Simulation summary

Task: estimate the TPSS result for Rh (I4/mmm).
Answer: mean density of states in a window of roughly ±0.2 eV centred on EF 1.479 states/eV per atom and average electron speed at the Fermi level 5.295 10⁵ m/s